Computed values

When Sr3CaSe8 (P2) (+0.8% uniaxial strain along [001]) is calculated with PBEsol, the softest optical mode frequency at q = 0 (negative if unstable) is 49.98 cm^-1.